Q: What does HSE06 ΔSCF on r2SCAN+rVV10 geometries give for a surface Ge atom (bonded to 3 Ge, and to O of the adsorbate; 0.4 Å below the adsorbate-free surface's top heavy atom) beside the adsorbed product of the step MeOH → OMe* + H* (MeOH dissociates at a bond to H) on bare Ge(100), with buckled dimers (p(2×2)) (coverage 0.78 per nm²) (remark: a 3p hole stands in for the 3d one; the product may have lower forms)?
A: The core-level Ge 3d5/2 binding energy (from the vacuum level of the adsorbate-free surface, calibrated to one measured line) is 34.37 eV and the core-level Ge 3d5/2 binding-energy shift (relative to the substrate's own line) is 0.55 eV.

Task: estimate the HSE06//r2SCAN+rVV10 result for the initially bare monoclinic ZrO2 (-111) surface at a HF coverage of 3.0 nm⁻² (1.33 nm² cell) (remark: a rebuilt layer, which a real surface needn't reach).
Answer: highest occupied level of the slab's upper half (relative to vacuum) -7.72 eV and lowest unoccupied level of the slab's upper half (relative to vacuum) -2.15 eV

Task: estimate the PBEsol result for a single Au atom adsorbed on the Ta(110) surface at a biaxial tensile strain of 3% (remark: not checked against measurements).
Answer: hopping diffusion barrier in the easiest direction 0.414 eV

Task: estimate the DLPNO-CCSD(T)/CBS//B3LYP-D4 plus ωB97M-V/SMD solvation result for the aqueous reaction H2O2 + Cd(OH)(TeH)(H2O)2 → H2O + Cd(OH)(OTeH)(H2O)2 (undissociated molecules at 1 mol/L in pure water, no explicit solvent) (remark: checked against only a few measurements).
Answer: Gibbs energy of reaction at 25 °C -167.6 kJ/mol

Q: What does r2SCAN give for an O atom (bonded to 4 In; 3.52 Å from the defect) at interstitial H (charge +1; as a hydroxyl; nearest metals Ga at 2.4 Å, In at 2.6 Å, In at 2.8 Å, In at 2.9 Å and Zn at 3.2 Å) in amorphous mixed oxide of indium, gallium and zinc in the atomic proportions 10:1:1 (remark: such values missed their lab check; a learned potential made the glass; includes a lasting rearrangement of the glass)?
A: The quadrupole coupling C_Q of ¹⁷O is 3.47 MHz and the field-gradient asymmetry η is 0.19.

Q: What does r2SCAN give for Sb interstitial in a-Cu50Zr50 (relaxed from the largest voids, mean over sites) (remark: this method missed its lab check; a learned potential made the glass; other atoms move most in some hops; single hops understate the barrier to diffusion)?
A: The barrier of the easiest single hop is 0.98 eV.

Task: estimate the PBEsol on rescaled r2SCAN geometries result for tetragonal Ru2Al3 (I4/mmm, No. 139) (remark: not checked against measurements).
Answer: bulk ballistic conductance per area at 300 K (along [1-10]) 0.518 ×10¹⁵ S/m²

Q: What does r2SCAN with semicore states give for an O atom (bonded to 4 In at 2.03 to 2.28 Å) in a-InGaO (In:Ga = 3:1) (defect-free, quenched sample 7) (remark: such values missed their lab check; a learned potential made the glass; the sign means little, as η is near 1)?
A: The quadrupole coupling C_Q of ¹⁷O is -1.45 MHz.

Q: What does r2SCAN give for an In atom (bonded to 6 O; 2.64 Å from the defect) at an O vacancy (charge 0; the missing O was bonded to 2 In and 1 Ga; nearest metals In at 1.6 Å, Ga at 1.7 Å, In at 2.6 Å, In at 3.3 Å and In at 3.6 Å) in a-InGaO (In:Ga = 2:1) (remark: such values missed their lab check, which had only other elements; a learned potential made the glass)?
A: The quadrupole coupling C_Q of ¹¹⁵In is -315 MHz and the field-gradient asymmetry η is 0.63.

Task: estimate the PBEsol on HSE06 geometries result for a C–Ti defect pair (C_Si–Ti_Si) in 4H-SiC (4H polytype, charge -1, spin 1/2, on the quasi-cubic site of Si and the quasi-cubic site of Si, about C1 symmetry, nucleus: Ti with 4 C at 2.05 to 2.10 Å, part of the defect and with the most spin) (remark: transition-metal guests' couplings missed their lab check; much of the isotropic part may be the PAW potential's error; the orbital term is left out, and may be large).
Answer: isotropic ⁴⁷Ti hyperfine coupling a 12.3 MHz

Task: estimate the r2SCAN + a Boltzmann size-effect model result for orthorhombic YCoSi2 (Cmcm, No. 63) ((100) top surface, current in that plane and perpendicular to [001], single crystal with fully diffuse surfaces) (remark: not checked against measurements; its bulk resistivity comes from a calculation that missed its lab check).
Answer: thin-film resistivity at 295 K (5 nm thick) 113 μΩ cm, thin-film resistivity at 295 K (10 nm thick) 93.5 μΩ cm and thin-film resistivity at 295 K (20 nm thick) 83.4 μΩ cm

Task: estimate the r2SCAN result for InAs (F-43m) (in shear on (111) along [11-2], other stresses relaxed).
Answer: stiffness of the softest long-wavelength acoustic wave (at 31.5% shear strain) 4.0 GPa